Simulation summary

We ran DFT (r2SCAN) on VAu3 (Pm-3m) (in the VPt3 lattice) (remark: doubtful) and found that its modulus of rigidity (Hill average) is 46.71 GPa, its E_VRH is 133.2 GPa, its single-crystal elastic constant C11 is 329.1 GPa, its single-crystal elastic constant C12 is 286.2 GPa, its single-crystal elastic constant C44 is 78.12 GPa and its VRH Poisson's ratio is 0.426. We ran PET-OMat-S (machine-learned potential) on BaMg2Ag3 (P4/mmm) and found that its modulus of rigidity (Hill average) is 16.98 GPa, its E_VRH is 45.01 GPa, its single-crystal elastic constant C11 is 48.57 GPa, its single-crystal elastic constant C12 is 36.57 GPa, its single-crystal elastic constant C13 is 35.30 GPa and its single-crystal elastic constant C33 is 85.33 GPa. We ran hybrid DFT (HSE06) on La2MnPd3P4 (P-4m2) (remark: not the ground state; doubtful) and found that its modulus of rigidity (Hill average) is 46.51 GPa, its E_VRH is 122.9 GPa, its single-crystal elastic constant C11 is 181.1 GPa, its single-crystal elastic constant C12 is 83.14 GPa, its single-crystal elastic constant C13 is 84.05 GPa and its single-crystal elastic constant C33 is 168.5 GPa. When ordered Ga0.5Al0.5N (C2/m) is calculated with PET-OMAD-S+D3(BJ) (machine-learned potential), the modulus of rigidity (Hill average) is 109.1 GPa, the E_VRH is 257.4 GPa, the VRH Poisson's ratio is 0.180, the v_L (polycrystal) is 7.864 km/s, the speed of sound (shear waves, polycrystal) is 4.912 km/s and the Θ_D (elastic) is 714.7 K. We ran DFT (PBEsol) on RbNaPb2Sb2 (P3m1) and found that its modulus of rigidity (Hill average) is 10.68 GPa, its E_VRH is 27.37 GPa, its single-crystal elastic constant C11 is 39.63 GPa, its single-crystal elastic constant C12 is 15.26 GPa, its single-crystal elastic constant C13 is 15.35 GPa and its single-crystal elastic constant C33 is 23.31 GPa. We ran PET-OMat-S (machine-learned potential) on MgRePd6 (I4mm) and found that its modulus of rigidity (Hill average) is 66.38 GPa, its E_VRH is 174.6 GPa, its single-crystal elastic constant C11 is 220.3 GPa, its single-crystal elastic constant C12 is 127.1 GPa, its single-crystal elastic constant C13 is 128.5 GPa and its single-crystal elastic constant C33 is 205.9 GPa. When Cd2SnGeP4 (Ama2) is calculated with MACE-MPA-0 (machine-learned potential), the modulus of rigidity (Hill average) is 16.40 GPa, the E_VRH is 44.82 GPa, the VRH Poisson's ratio is 0.366, the v_L (polycrystal) is 4.193 km/s, the speed of sound (shear waves, polycrystal) is 1.926 km/s and the Θ_D (elastic) is 219.9 K. When Pd9InSn2 (P4/mmm) is calculated with SevenNet-0 (machine-learned potential), the modulus of rigidity (Hill average) is 37.99 GPa, the E_VRH is 104.9 GPa, the single-crystal elastic constant C11 is 180.5 GPa, the single-crystal elastic constant C12 is 129.4 GPa, the single-crystal elastic constant C13 is 129.4 GPa and the single-crystal elastic constant C33 is 180.1 GPa.